Calculated properties

compound & space group & system & functional & remark & result \\
\hline
Ni2AuZn & Pmmn, No. 59 & - & PET-OMat-S (machine-learned potential) & - & V/N 13.2 Å³ per atom \\
FeAl6Ge2 & P-62m & - & DFT-PBEsol & without LO-TO splitting & highest-frequency Γ mode without LO–TO splitting 329 cm⁻¹ \\
CaCu3Ir4O12 & Im-3, No. 204 & gold dopant on a copper site (Au_{Cu}), 1 out of 6 & DFT-r2SCAN & - & near-Fermi-level density of states (DOS, window half-width ≈ 0.4 eV) 0.595 states/eV per atom \\
La2Pt3NiIn2(11-20) surface & P3m1, No. 156 & 6.9 Å thick layer & optB88-vdW & doubtful: it includes the strain energy of another functional's geometry & specific surface energy 1.25 J/m² \\
HfSn2SiO8 & Immm, No. 71 & - & DFT-PBEsol & - & one-third of the trace of the high-frequency dielectric tensor 4.399; n_avg (long-wavelength limit, mean over directions) 2.098 \\
VPt2Se4Te2 & C2/m, No. 12 & bismuth dopant on a tellurium site (Bi_{Te}), 1 out of 6 & optB88-vdW & doubtful: it includes the strain energy of another functional's geometry & energy of substitution 0.08 eV \\
SrLaRu2Ge2 & P4mm, No. 99 & neutral vacant strontium site (Va_{Sr}), supercell of 24 atoms & r²SCAN+SOC & - & near-Fermi-level density of states (DOS, window half-width ≈ 0.4 eV) 0.504 states/eV per atom \\
Zr4Mn(110) surface & I4/m, No. 87 & 11.0 Å thick layer & DFT-HSE06 & doubtful: it includes the strain energy of another functional's geometry & specific surface energy 1.61 J/m² \\
PdNi4 & - & (100)-cut slab, ~7 Å thick ({211} of the parent cubic lattice) & N12 & - & vacuum work function 4.52 eV \\
MoPd4(10-11) surface & R-3m, No. 166 & 7.1 Å thick layer & r²SCAN+D3(BJ)-ATM & doubtful & near-Fermi-level density of states (DOS, window half-width ≈ 0.2 eV) 1.409 states/eV per atom \\
Ta2RuNiSi2 & R3m, No. 160 & - & DFT-r2SCAN & - & formation energy -0.51 eV per atom \\
Ga2Al5SiP2Sb6 & Cm, No. 8 & two dopants in close proximity & DFT-r2SCAN & - & lattice parameter a 13.74 angstrom; b 16.74 angstrom; unit cell dimension c 10.07 angstrom; minimum distance between the two silicon atoms 3.928 angstrom \\
Cd2Hg2STe3 & R3m, No. 160 & selenium dopant on a sulfur site (Se_{S}), 1 out of 4 & r²SCAN-L & - & calculated electronic gap between occupied and empty levels 0.000 eV \\
Fr2ScAgCl6 & Fm-3m & (110) surface, 7.3 Å film & DFT-HSE06 & - & EA 2.90 eV \\
AgHg2AlTe4 & I-42m, No. 121 & - & DFT-HSE06 & - & calculated max. energy gap near EF 0.889 eV; calculated electronic gap between occupied and empty levels 0.889 eV \\
IrGe2 & Fm-3m, No. 225 & - & DFT-PBEsol & - & near-Fermi-level density of states (DOS, window half-width ≈ 0.2 eV) 0.407 states/eV per atom; average Fermi velocity 7.232 10⁵ m/s; isotropic shear modulus μ (Hill approximation) 25.62 GPa; polycrystalline Young's modulus (Hill) 72.90 GPa; single-crystal elastic constant C11 186.8 GPa; single-crystal elastic constant C12 142.3 GPa \\
CuSnO3 & Pmma, No. 51 & - & r²SCAN+D3(BJ) & - & mass density 6.619 g/cm³; mean NN distance 2.014 angstrom; lattice parameter a 6.567 angstrom; b 3.542 angstrom; unit cell dimension c 4.967 angstrom; average distance between Sn and its 4 nearest neighbours 2.062 angstrom \\
SrIn5 & P6/mmm, No. 191 & - & DFT-r2SCAN & - & near-Fermi-level density of states (DOS, window half-width ≈ 0.2 eV) 0.470 states/eV per atom \\
β-BiTaO4 & - & hafnium dopant on a bismuth site (Hf_{Bi}) (site 2 of 2), 1 out of 4 & DFT-r2SCAN & doubtful & energy of substitution -4.34 eV \\
Zn5S2SeTe2 & Cm & neutral Se interstitial, 30-atom cell, from the pure elements & DFT-HSE06 & - & defect formation enthalpy ΔHf 1.94 eV \\
Cu2CdSnSSe3 & Cm, No. 8 & arsenic dopant on a selenium site (As_{Se}) (site 2 of 2), 1 out of 12 & DFT-r2SCAN & - & energy of substitution 1.14 eV \\
Y2CrMoCSi2(010) surface & Cm, No. 8 & 3.7 Å thick layer & PBEsol+DMFT & - & highest long-lived on-site d-electron moment in the paramagnetic (PM) phase 0.582 Bohr magnetons; highest instantaneous on-site magnetic moment of the d electrons 2.025 Bohr magnetons; ratio of the quasiparticle effective mass to the band mass 1.205 \\
Y6BSe3S2(010) surface & C2/m, No. 12 & 17.6 Å thick layer & rev-vdW-DF2 & - & vacuum work function 2.87 eV \\
Mn2AlZn & P4/mmm, No. 123 & - & DFT-PBEsol & - & net magnetic moment μ 1.26 μB/atom \\
MgSc3Au2 & Pmc21, No. 26 & indium dopant on a magnesium site (In_{Mg}), 1 out of 4 & DFT-HSE06 & doubtful: it includes the strain energy of another functional's geometry & energy of substitution -0.28 eV \\
LaPt2Au2 & Immm, No. 71 & - & optB88-vdW & doubtful: it includes the strain energy of another functional's geometry & formation energy referenced to the I4/mmm phases of LaAu4 and LaPt4 -30.35 meV atom⁻¹ \\
YRh2GaSi & P4/nmm & - & DFT-PBEsol & - & formation energy -1.01 eV per atom \\
PbTe2 & Pnnm & (001) surface, 4.7 Å film & DFT-HSE06 & - & calculated electronic band gap 1.60 eV \\
LaIr2GeSi & I4mm, No. 107 & - & DFT-PBEsol & - & single-crystal elastic constant C33 216.8 GPa; single-crystal elastic constant C44 104.6 GPa; Voigt-Reuss-Hill Poisson ratio ν_VRH 0.238; longitudinal acoustic velocity (polycrystalline average) 4.959 km s⁻¹; polycrystalline transverse sound velocity 2.909 km s⁻¹; Debye temperature derived from elastic moduli 368.1 K \\
KAuCl2(100) surface & C2/m, No. 12 & 12.2 Å thick layer & WC & - & calculated minimum direct band gap 3.805 eV \\
In2Te(0001) surface & P-3m1, No. 164 & 16.6 Å thick layer & WC & doubtful: it includes the strain energy of another functional's geometry & specific surface energy 0.39 J/m² \\
RhAsP(001) surface & P21/c, No. 14 & 5.5 Å thick layer & DFT-PBEsol & doubtful & vacuum work function 4.84 eV \\